{"compound": "orthorhombic AgCaSr2", "space_group": "Pnma, orthorhombic", "method": "r2SCAN", "unsigned quadrupole coupling constant (QCC) of Ca [MHz]": 1.72, "highest pure quadrupole resonance frequency of calcium [MHz]": 0.367, "Vzz at the Ag nucleus [×10²¹ V/m²]": -3.72, "ηQ(Ag)": 0.92}
{"compound": "KNaCdO2", "space_group": "C2/c", "method": "r2SCAN", "unsigned quadrupole coupling constant (QCC) of O [MHz]": 2.59, "highest pure quadrupole resonance frequency of oxygen [MHz]": 0.775}